Simulation summary

| Formula | System | Theory | Remark | Result |
|---|---|---|---|---|
| a-In–Ga–Zn–O with cation ratio In:Ga:Zn = 1:1:4 | Zn atom (bonded to 4 O; to 3 O without the defect; 3.88 Å from the defect) at an O vacancy holding one H (charge +1; as H on metal; the missing O was bonded to 4 Zn; nearest metals Zn at 2.0 Å, Zn at 2.0 Å, Zn at 2.0 Å, Zn at 3.0 Å and Zn at 3.4 Å) | LAK on r2SCAN geometries | such values missed their lab check; a learned potential made the glass | C_Q(⁶⁷Zn) 34.5 MHz |
| reduced-density amorphous InGaZnO₄ (ρ = 5.53 g cm⁻³) | Zn atom (bonded to 4 O; 3.54 Å from the defect) at interstitial H (charge +1; as a hydroxyl; nearest metals Zn at 2.6 Å, In at 2.7 Å, In at 2.8 Å, Ga at 3.2 Å and Ga at 3.2 Å) | HSE06 on r2SCAN geometries | such values missed their lab check; a learned potential made the glass; includes a lasting rearrangement of the glass | C_Q(⁶⁷Zn) 21.6 MHz |
| a-In–Ga–Zn–O with cation ratio In:Ga:Zn = 5:1:6 | Zn atom (bonded to 4 O; 3.75 Å from the defect) at an O vacancy (charge +2; the missing O was bonded to 2 In and 2 Zn; nearest metals Zn at 2.3 Å, In at 2.4 Å, Zn at 2.5 Å, In at 2.6 Å and Zn at 3.0 Å) | r²SCAN | such values missed their lab check; a learned potential made the glass | C_Q(⁶⁷Zn) -17.1 MHz; asymmetry parameter η of the electric field gradient tensor 0.54 |
| a-In–Ga–Zn–O with cation ratio In:Ga:Zn = 1:3:6 | Zn atom (bonded to 4 O at 1.94 to 1.99 Å), defect-free quenched configuration #1 | HSE06 on r2SCAN geometries | such values missed their lab check; a learned potential made the glass; the sign means little, as η is near 1 | C_Q(⁶⁷Zn) -15.2 MHz |